Compound	Symmetry	Theory	Cell volume per atom [Å³ per atom]
V₂ScAgTe₄	P2/m, monoclinic	r2SCAN	24.8
Mo₂SiAs	P6̄m2, hexagonal	PBEsol	15.2